Simulation summary

NbRhNi (P63/mmc) by PBEsol -> bulk modulus 250 GPa
MgLi2SnSe4 (I-4) by PBEsol -> bulk modulus 32 GPa